crystal & space group & system & theory & remark & result \\
\hline
gaseous Sb(iPr)Cl2 & - & name: dichloro(isopropyl)antimony & r2SCAN-D4//ωB97X-D3(BJ) & not checked against measurements & ionisation energy (vertical) 8.91 eV; adiabatic IP 8.45 eV; electron affinity E(optimized neutral) − E(optimized anion) 1.64 eV; vertical detachment energy of the anion 3.20 eV \\
pristine RuAl (110) facet & - & surface Ru atom (bonded to 6 Al and 4 Ru, and to Ti of the adsorbate; 0.1 Å below the adsorbate-free surface's top heavy atom) beside intact adsorbed Ti(OMe)4, adsorbate coverage of 1.00 per nm² & r2SCAN ΔSCF on r2SCAN+rVV10 geometries & its lab check passed, but had no case like this & binding energy offset of the ruthenium 3d5/2 photoemission peak from the substrate's own peak 0.13 eV; initial-state part of BE(Ru 3d5/2) − BE(substrate Ru 3d5/2) 0.06 eV; final-state contribution to the Ru 3d5/2 core-level shift relative to the substrate peak 0.07 eV \\
OH-terminated amorphous SiO$_2$ (4.1 OH nm⁻²) & - & reaction [C4H10O3P]* + Ru(dmbd)(CO)3 → [C4H10O3P]Ru(dmbd)(CO)2* + CO (Ru(dmbd)(CO)3 = tricarbonyl(2,3-dimethylbutadiene)ruthenium) at a full inhibitor layer of butylphosphonic acid (bound by BuPO3H2 + OH* → PC4H10O3* + H2O; 3.4 per nm²), less one molecule per cell,, in-plane cell area 1.45 nm² & r2SCAN+rVV10 & not checked against measurements; a higher saddle may lie on the way; an unconfirmed saddle; one patch of a glass that a learned potential made; the reference layer relaxed to a lower form; the slab has a lower form & TS energy relative to separated reactants 0.91 eV; activation barrier relative to the adsorbed state 1.73 eV \\
Cu3Au-type Ir$_3$Ti & - & - & RPBE + Boltzmann transport with electron-phonon scattering & the same calculation in r2SCAN missed its lab check & phonon contribution to the electrical resistivity at 295 K 13.5 micro-ohm cm; carrier mean free path of the electrons at 295 K, as the ρλ product over the electron-phonon resistivity 5.87 nm \\
gas-phase electron–PF$_2$Br collision process yielding the PFBr⁺ fragment ion, a neutral F atom and 2 free electrons & - & - & ωB97M-V//ωB97X-D3(BJ) & not checked against measurements & thermochemical onset at 0 K 13.80 eV \\
MgO & Fm$\bar{3}$m & aluminum-hydrogen pair (Al$_{\mathrm{Mg}}$–H$_{\mathrm{i}}$), net charge 0 e & r²SCAN & such values missed their lab check, which had only other elements; the frozen core may make Mg's shifts 10 to 20% too large & initial-state Mg 2p core-level shift (CLS) in binding energy vs. pristine bulk, mean over 2 atoms 1.8 Å from the defect centre 0.04 eV; initial-state Mg 2p core-level shift ΔE$_B$ with respect to the perfect crystal for the atom at 2.8 Å from the defect centre -0.07 eV; initial-state Mg 2p core-level shift ΔE$_B$ with respect to the perfect crystal for the atom at 3.5 Å from the defect centre 0.05 eV; initial-state Mg 2p core-level shift ΔE$_B$ with respect to the perfect crystal for the atom at 4.5 Å from the defect centre 0.00 eV; initial-state Mg 2p core-level shift ΔE$_B$ with respect to the perfect crystal for the atom at 5.1 Å from the defect centre -0.31 eV \\
gas-phase dissociative ionization e⁻ + VO(OiPr)3 → VO(OiPr)2⁺ + OiPr + 2 e⁻ & - & - & PBE0-D3(BJ)//ωB97X-D3(BJ) & not checked against measurements & thermochemical onset at 0 K 11.38 eV \\
complex formed between MoOF$_4$ and Si(O)(OSiH$_3$)$_2$ prior to their gas-phase reaction to MoO(OSiF(OSiH$_3$)$_2$)F$_3$ & - & singlet; second reactant: a molecular model of a silanone, which is an Si=O; surface modeled: silica & ωB97X-D3(BJ) (ωB97X-V for some structures) & - & entropy change from the isolated reactants at 298 K and 1 bar -179.4 J/(mol K) \\
gas-phase dissociative ionization e⁻ + ZrCpCl → ZrCp + Cl⁺ + 2 e⁻ & - & - & r2SCAN-D4//ωB97X-D3(BJ) & not checked against measurements; a ground state's spin is unsure & thermochemical onset at 0 K 18.57 eV \\
wurtzite GaN with Zn on 8.33% of the cation sites and O on 8.33% of the anion sites & - & stress-free, one quasi-random Ga44Zn4N44O4 cell & r2SCAN+rVV10 & - & crystallographic density 6.107 g/cm3; effective polar phonon frequency perpendicular to c 534 cm-1; effective polar phonon frequency along the c axis 512 cm-1 \\
dissociation of adsorbed NO into adsorbed N and O on Al-terminated Al$_3$Ti(110) & - & - & harmonic transition-state theory on rev-vdW-DF2 & this method missed its lab check on barriers & base-10 logarithm of the forward reaction rate constant in s⁻¹ at 200 °C 12.6; base-10 logarithm of the forward reaction rate constant in s⁻¹ at 300 °C 12.7; base-10 logarithm of the forward reaction rate constant in s⁻¹ at 400 °C 12.8; 300 °C reverse rate constant per site at unit coverages, log10(k/s⁻¹) -17.8 \\
hydroxylated monoclinic HfO$_2$($\bar{1}$11) (2.3 terminal OH and 2.3 bridging OH per nm²) with adsorbed HfCl$_4$ & - & not dissociated, surface concentration 0.76E14 cm-2 & r2SCAN+rVV10 & partly dissociated, with a bond stretched by over 18%; at best metastable, as a reacted form is lower in r2SCAN+rVV10; a bond of the surface opens & q$_{ads}$ (Bader, net) -0.10 e; adsorption-induced vacuum level shift 1.01 eV \\
hydrogen-free a-SiOC containing 9 at.% carbon (Si$_{42}$C$_{10}$O$_{64}$ cell) & - & one H2O molecule & transition-state theory on r2SCAN on r2SCAN+rVV10 geometries & not checked against measurements; the glass is a bond-switching model; for the intact gas, which may also react with the glass; uncertain by an order of magnitude or more; a real film may be far more permeable; in some cells the gas only turns or shifts at the saddle, or the top is approximate, as no saddle converged & log₁₀[P/(mol m⁻¹ s⁻¹ Pa⁻¹)] for the dilute gas at 200 °C, 5-cell median -18.1; log₁₀[P/(mol m⁻¹ s⁻¹ Pa⁻¹)] for the dilute gas at 400 °C, 5-cell median -17.2; log₁₀[P/(mol m⁻¹ s⁻¹ Pa⁻¹)] for the dilute gas at 900 °C, 5-cell median -16.1 \\
gaseous Ti(NEt2)⁺ & - & triplet, rearranged, cation of: (diethylamido)titanium & ωB97X-D3(BJ) & - & Ti-N internuclear distance 1.840 angstrom \\
C & Fd$\bar{3}$m & interstitial molybdenum atom (Mo$_{\mathrm{i}}$), neutral defects at 1e20 cm⁻³ & HSE06 (partly with r2SCAN force constants) + T-matrix and Boltzmann transport & the same calculation in r2SCAN missed its lab check; from a small supercell, whose images affect the defect strongly & lattice thermal conductivity κ$_L$ at room temperature with the defect modeled as a massless force-constant perturbation 866 W/m·K \\
isolated slab with 6 metal-atom layers built from bulk P21/c ZrO$_2$ in the (010) orientation & - & bare slab subjected to a biaxial strain of +3% & HSE06 on r2SCAN+rVV10 geometries & not checked against measurements & surface energy γ (mean of both faces, relative to the equally strained crystal) 1.62 J/m2; ΔE vs. unstrained bulk m-phase (P21/c) 522.1 meV per cation; E$_{bulk}$(parent crystal, same strain) − E$_{bulk}$(monoclinic P21/c, unstrained) 43.9 meV per cation; vacuum-level difference ΔE$_{vac}$ between the two sides (absolute value) 0.00 eV \\
aqueous cleavage of the Si-O bond of Si(C2H5)(OH)2-OSiH3 (a cluster model of a low-k film or a silane's monolayer) by water (helped by H3PO4) & - & 3 added explicit waters, c(etchant) = 1 mol/L, along the associative path & ωB97M-V/C-PCM//B3LYP-D4 & this method missed its lab check & Gibbs free energy of activation ΔG‡ at 25 °C for the greatest climb from the reactants or any previously reached minimum 108.5 kJ/mol; log10 of the reaction rate per bond in 1/s from the Eyring equation at 25 °C with 1 M etchant -6.2 \\
gas-phase dissociation Sn(OMe)2 → Sn(OMe) + OCH3 & - & - & B2GP-PLYP-D3(BJ)//ωB97X-D3(BJ) & not checked against measurements & BDE(0 K) 3.57 eV \\
amorphous 3:1:2 indium-gallium-zinc oxide & - & In atom (bonded to 6 O; 3.69 Å from the defect) at interstitial H (charge -1; as H on metal; nearest metals Zn at 1.8 Å, In at 1.9 Å, In at 2.8 Å, Zn at 3.1 Å and Ga at 3.3 Å) & LAK on r2SCAN geometries & such values missed their lab check, which had only other elements; a learned potential made the glass; usually not the lowest form at this charge & ¹¹⁵In NMR quadrupolar coupling parameter C_Q 93 MHz \\
hydroxylated (0001) surface of α-Al$_2$O$_3$ (15.3 bridging OH per nm²) after OH-to-Br exchange of 10.2 per nm² & - & 1.37 nm² slab cell & rev-vdW-DF2//r2SCAN+rVV10 & a rebuilt layer, which a real surface needn't reach & ΔV$_{vac}$ relative to the unmodified surface, referenced to the bulk-like potential in the slab interior 3.90 eV \\
electron-impact ion-pair formation from gas-phase CHFBr$_2$ giving CHBr$_2$⁺ and F⁻ & - & - & r2SCAN-D4//ωB97X-D3(BJ) & not checked against measurements & thermochemical onset at 0 K 9.31 eV \\
ordered Hf$_{0.5}$Zr$_{0.5}$O$_2$ & Pc & substitutional carbon impurity at the oxygen site (C$_{\mathrm{O}}$), polar orthorhombic phase, Hf and Zr in alternate (001) planes, charge +1, spin 1/2, on the O site with 2 Hf and 2 Zr at a mean 2.19 Å, about C1 symmetry, nucleus: Zr with 7 O at 2.04 to 2.27 Å, 4.52 Å from the atom with the most spin & PBEsol on HSE06 geometries & this charge is never the stable one; the isotropic part lacks core polarization & axial hyperfine parameter b of ⁹¹Zr (defined by A∥ = a + 2b) -1.32 MHz \\
gaseous GaMe2(CH2tBu) & - & name: dimethyl(neopentyl)gallium & ωB97M-V//ωB97X-D3(BJ) & the ion is at best metastable & root-mean-square orbital radius r$_{rms}$ of the excess electron (relaxed anion) 2.4 angstrom \\
CH$_2$C(C)CH* → CHC(C)CH* + H* on Mo(111) & - & - & RPBE//rev-vdW-DF2 & not checked against measurements & reaction energy at infinite separation of the adsorbed species -0.14 eV \\